Simulation summary

With WC, we obtain for Ta3MoSnP3 (space group Amm2) (using the Ta3MoAsP3 cell parameters) a density of electronic states g(E) within roughly 0.2 eV on either side of the Fermi level of 0.397 states/eV per atom. With DFT (r2SCAN), we obtain for Pd2NiAl3 (space group P4/mmm) a density of electronic states g(E) within roughly 0.2 eV on either side of the Fermi level of 0.344 states/eV per atom, a direction-averaged ωp of 7.319 eV, a bare in-plane plasma frequency ωp,ab of 7.568 eV, a free-carrier plasma energy in the c direction of 6.793 eV, a directionally averaged resistivity–mean free path product of 8.598 10⁻¹⁶ Ω m² and a ρ0λ within the basal plane of 7.962 10⁻¹⁶ Ω m². With vdW-DF3-opt1, we obtain for Pd5In (space group P-62m) a density of electronic states g(E) within roughly 0.2 eV on either side of the Fermi level of 0.804 states/eV per atom. With hybrid DFT (HSE06), we obtain for Mo2Si3C5 (space group R3m) (-1% (0001) biaxial strain) a density of electronic states g(E) within roughly 0.2 eV on either side of the Fermi level of 0.278 states/eV per atom, an E_strain of 3.398 meV per atom and an average in-plane stress (σxx + σyy)/2 (tensile > 0) of -4.853 GPa. Calculations on Ba2Pd2SiGe5 (space group Amm2) (+3.6% shear strain between [010] and [100]) with DFT (PBEsol) yield a density of electronic states g(E) within roughly 0.2 eV on either side of the Fermi level of 0.352 states/eV per atom and a τ of 1.138 GPa. With SCAN, we obtain for YHfAg4 (space group Cmmm) a density of electronic states g(E) within roughly 0.2 eV on either side of the Fermi level of 0.253 states/eV per atom. Calculations on KRbAuBr3I (space group Pm) with revTPSS yield a density of electronic states g(E) within roughly 0.2 eV on either side of the Fermi level of 0.405 states/eV per atom. With rSCAN, we obtain for Ca3GaN3 (space group P4/mmm) a density of electronic states g(E) within roughly 0.2 eV on either side of the Fermi level of 0.200 states/eV per atom. Calculations on LuTiSn (space group P4/nmm) with N12 yield a density of electronic states g(E) within roughly 0.2 eV on either side of the Fermi level of 1.008 states/eV per atom. With r2SCAN-L, we obtain for LaRhPb3 (space group I4mm) a density of electronic states g(E) within roughly 0.2 eV on either side of the Fermi level of 0.404 states/eV per atom. Calculations on Sr2IrGe (space group Amm2) with hybrid DFT (HSE06) yield a density of electronic states g(E) within roughly 0.2 eV on either side of the Fermi level of 0.439 states/eV per atom and a mean Fermi velocity ⟨vF⟩ of 4.533 10⁵ m/s. With DFT (r2SCAN), we obtain for HfRhNiCu (space group Pmmm) (-1.6% biaxial strain in the (001) plane) a density of electronic states g(E) within roughly 0.2 eV on either side of the Fermi level of 0.232 states/eV per atom, a mean Fermi velocity ⟨vF⟩ of 3.292 10⁵ m/s, an E_strain of 7.057 meV per atom and an average in-plane stress (σxx + σyy)/2 (tensile > 0) of -5.276 GPa. With DFT (PBEsol), we obtain for Sc2HfVO (space group P4/mmm) (remark: not the ground state) a density of electronic states g(E) within roughly 0.2 eV on either side of the Fermi level of 0.923 states/eV per atom, a spin polarisation near the Fermi level of -21.05 %, a shear modulus (VRH average) of 67.80 GPa, an E_VRH of 171.6 GPa, an elastic stiffness constant C11 of 184.3 GPa and an elastic stiffness constant C12 of 94.87 GPa. With r2SCAN+D3(BJ), we obtain for PtNiSe4 (space group P2/m) a density of electronic states g(E) within roughly 0.2 eV on either side of the Fermi level of 0.391 states/eV per atom. With hybrid DFT (HSE06), we obtain for CrB-type tantalum monoboride a density of electronic states g(E) within roughly 0.2 eV on either side of the Fermi level of 0.188 states/eV per atom and a mean Fermi velocity ⟨vF⟩ of 7.339 10⁵ m/s. Calculations on BaRh3B2 (space group P6/mmm) (+1% (0001) biaxial strain) with DFT (PBEsol) yield a density of electronic states g(E) within roughly 0.2 eV on either side of the Fermi level of 0.292 states/eV per atom, an E_strain of 3.309 meV per atom and an average in-plane stress (σxx + σyy)/2 (tensile > 0) of 3.861 GPa.